Computed values

rSCAN gives AgInSe2O8 (space group C2/m) (remark: doubtful: it includes the strain energy of another functional's geometry) an energy of formation of -0.90 eV per atom. PBEsol gives ZrRhBi (space group F-43m) a volume of 21.4 Å³ per atom. revTPSS gives Rh<sub>4</sub>AgLi (space group No. 47) a density of states within about 0.2 eV of the Fermi level of 1.148 states/eV per atom. PBEsol predicts that BaMg<sub>2</sub>AgIn (space group No. 107) has a density of states within about 0.2 eV of the Fermi level of 0.779 states/eV per atom, a shear modulus (Hill average) of 11.85 GPa, a Young's modulus (Hill average) of 32.26 GPa, an elastic constant C11 of 44.12 GPa, an elastic constant C12 of 33.83 GPa and an elastic constant C13 of 35.47 GPa. HSE06 gives InAl3AsSb3 (space group Cm) a calculated smallest direct gap of 0.989 eV. HSE06 predicts that ZrMoSi<sub>6</sub> (space group No. 123) (lattice fixed to that of ZrMoAl<sub>6</sub>) has a calculated band gap of 0.00 eV. evGW0@r2SCAN gives double perovskite Sr<sub>2</sub>AlNbO<sub>6</sub> a calculated band gap of 5.22 eV. PET-OMAD-S (machine-learned potential) gives Ag<sub>2</sub>Al<sub>2</sub>S<sub>2</sub>TeSe (space group No. 1) a lowest optical phonon at the zone centre (negative if imaginary) of 30.86 cm⁻¹. PBEsol predicts that GeSe<sub>2</sub> (space group No. 136) has a density of states within about 0.2 eV of the Fermi level of 0.480 states/eV per atom. r2SCAN+rVV10 predicts that Ra<sub>4</sub>S<sub>3</sub>O (space group No. 12) has an energy of formation of -2.29 eV per atom. HSE06 predicts that TaRuCoCu (space group No. 216) (remark: doubtful: it includes the strain energy of another functional's geometry) has an energy of formation of 0.03 eV per atom. SevenNet-l3i5 (machine-learned potential) predicts that GaAl<sub>4</sub>P<sub>5</sub> (space group No. 82) has a volume of 20.8 Å³ per atom. r2SCAN gives Sn<sub>2</sub>Si<sub>3</sub> (space group No. 8) a lattice constant a of 13.71 Å, a lattice constant b of 4.146 Å, a lattice constant c of 10.18 Å, a density of 4.215 g/cm³, a mean distance to the nearest neighbour of 2.458 Å and a β of the conventional cell of 118.9 °. SevenNet-0 (machine-learned potential) predicts that Sc<sub>6</sub>Zn<sub>2</sub>CO (space group No. 225) has a volume of 17.2 Å³ per atom. HISS predicts that WV2S5Te (space group Cm) (on the lattice of WMo2S5Te) has a calculated band gap of 0.00 eV. r2SCAN gives ZrTiC (space group No. 59) a lattice constant a of 3.231 Å, a lattice constant b of 4.255 Å, a lattice constant c of 6.692 Å, a density of 5.453 g/cm³ and a mean distance to the nearest neighbour of 2.174 Å. r2SCAN gives Mn<sub>2</sub>AuGe (space group No. 123) a lowest optical phonon at the zone centre (negative if imaginary) of 82.46 cm⁻¹. r2SCAN predicts that Mg<sub>2</sub>NiAg<sub>3</sub> (space group No. 166) (lattice fixed to that of Mg<sub>2</sub>NiCu<sub>3</sub>) has a density of states within about 0.2 eV of the Fermi level of 0.334 states/eV per atom. WC gives ScSbSe (space group No. 129) (+4.5% strain along the [001] axis, no transverse cell relaxation) a density of states within about 0.2 eV of the Fermi level of 0.451 states/eV per atom. LDA gives Si5C2Ge3 (space group R3m) (at 2 GPa) a density of states within about 0.2 eV of the Fermi level of 0.149 states/eV per atom. PBEsol predicts that FrKAg2Te2 (space group P-3m1) has a calculated smallest direct gap of 0.387 eV. HISS predicts that Fe<sub>2</sub>CoGe (space group No. 123) ((100)-plane biaxial strain: +1%, cell clamped out of plane) has a density of states within about 0.2 eV of the Fermi level of 0.303 states/eV per atom, a spin polarisation near the Fermi level of -24.42 %, a largest spin moment on one atom of 3.284 μB, an energy relative to the unstrained cell of 1.060 meV/atom and a mean in-plane stress, positive in tension of 1.629 GPa. PET-MAD-S 1.6 (machine-learned potential) predicts that In<sub>4</sub>Se<sub>5</sub>S (space group No. 6) (remark: without LO-TO splitting) has a top optical phonon of 334 cm⁻¹. r2SCAN predicts that CaVZnF<sub>6</sub> (space group No. 149) (biaxially strained by +2.4% in the (0001) plane) has a lowest optical phonon at the zone centre (negative if imaginary) of 109.7 cm⁻¹.